Calculated properties

With r2SCAN+U, we obtain for Re2Mn2Sr3O12 in #4 a calculated E_gap of 0.86 eV. Calculations on BaAl2Si2O8 in P-3 with HSE06 yield a calculated E_gap of 6.71 eV. With r2SCAN, we obtain for KCaFe4As4 in P4/mmm a calculated E_gap of 0.00 eV. Measurements on it find a band gap of 0 eV (1144 type, a metal, no gap). Calculations on alpha-FeO2H with r2SCAN+U yield a calculated E_gap of 2.31 eV.